First-principles data

Formula	Symmetry	Method	Result
BaMg3Ag2	P6/mmm	r²SCAN	density of electronic states at ε_F 0.52 per eV per atom
SnV2Nb	P4/mmm	r²SCAN	unscreened intraband plasma energy 2.67 eV; smallest eigenvalue of the unscreened plasma frequency tensor 2.53 eV; lowest bulk plasmon energy 18.36 eV; solar-weighted absorptance of an optically thick sample 44 %; daylight transmission at 10 nm thickness 16 %; width of the hyperbolic region 0.00 eV
TiHf2Ba3O9	P-3m1	r2SCAN shifted to the HSE06 gap	threshold energy for direct absorption of 1 per micrometer 4.39 eV; computed E_onset − E_g 0.18 eV; threshold energy for direct absorption of 10 per micrometer 4.74 eV; direct-transition absorption coefficient α(589 nm) 0.00 per μm; ideal PCE at 0.5 μm absorber thickness (direct transitions only) 0.0 %
Pd2Fe	P-3m1	r²SCAN	number of 3d electrons per iron atom in filled states 6.5; DOS-weighted average of E − E_F over occupied Fe 3d states -3.45 eV; number of 4d electrons per palladium atom in filled states 9.3; DOS-weighted average of E − E_F over occupied Pd 4d states -3.06 eV
Pu3LaK4O12	C2/m	r2SCAN+U	mean atomic volume 16.1 Å³ per atom
CaCu4Ge	F-43m	r²SCAN	mean Ca Bader volume 11.8 Å^3; mean Cu Bader volume 13.8 Å^3; mean Ge Bader volume 20.9 Å^3
AgLiTe	F-43m	r2SCAN + spin-orbit coupling	valence-band split-off energy 0.59 eV; spin-orbit-induced spin splitting in the valence band 0.00 meV; conduction-electron spin splitting 0.00 meV
AlGa2	Cmmm	r²SCAN	unscreened intraband plasma energy 11.73 eV; smallest eigenvalue of the unscreened plasma frequency tensor 11.46 eV; lowest bulk plasmon energy 14.34 eV; −Re(ε)/Im(ε) at a wavelength of 633 nm 3.7; solar-weighted absorptance of an optically thick sample 6 %; daylight transmission at 10 nm thickness 8 %
La2KS3	P63/mmc	r2SCAN+rVV10	ΔH_f -2.27 eV/atom
PbCl4	C2/c	r2SCAN+rVV10	number of 6s electrons per lead atom in filled states 1.3; Pb 6s-band center vs. VBM (occupied states) -7.98 eV; number of 6p electrons per lead atom in filled states 1.6; number of 3p electrons per chlorine atom in filled states 5.3; Cl 3p-band center vs. VBM (occupied states) -1.21 eV
Pd7AuP2	I4/mmm	r²SCAN	intraband plasma frequency 4.43 eV; v_F,rms 4.67 ×10⁵ m/s; interconnect figure of merit ρλ 13.7 ×10⁻¹⁶ Ω m²; minimum plasma frequency 4.30 eV; max. plasma freq. 4.49 eV; ρ × λ (best axis) 12.9 ×10⁻¹⁶ Ω m²
PdBa2P2	C2/m	r2SCAN+rVV10	mean Bader effective charge Q_B of Ba 1.28 e; mean Bader effective charge Q_B of Pd -0.46 e; mean Bader effective charge Q_B of P -1.05 e
SnGa3Au4Sr2	P-4m2	r²SCAN	number of 5d electrons per gold atom in filled states 9.6; DOS-weighted average of E − E_F over occupied Au 5d states -5.07 eV; number of 4s electrons per gallium atom in filled states 1.5; DOS-weighted average of E − E_F over occupied Ga 4s states -6.33 eV; number of 4p electrons per gallium atom in filled states 2.5; DOS-weighted average of E − E_F over occupied Ga 4p states -3.03 eV
Pb3LiK3O8	R-3m	r²SCAN	B/G 1.87; longitudinal sound velocity v_L 4.44 km s⁻¹; transverse sound velocity 2.48 km s⁻¹; mean sound velocity v_m 2.76 km s⁻¹; θ_D 329 K; minimum phonon thermal conductivity 0.84 W/m-K
UAcCeS6	P-31c	r2SCAN+rVV10	mean Ce Bader volume 18.5 Å^3; mean Ac Bader volume 26.2 Å^3; mean U Bader volume 18.3 Å^3; mean S Bader volume 32.4 Å^3
Ba2YbCmO6	Fm-3m	r²SCAN	minimum Cm–O interatomic distance 2.15 angstrom; closest Yb–O contact distance 2.16 angstrom; closest Ba–O contact distance 3.05 angstrom